DFT results

According to hybrid DFT (HSE06), La2Rh3Ge (R-3m) (-3% biaxial strain in the (0001) plane) has a calculated electronic band gap of 0.0 eV.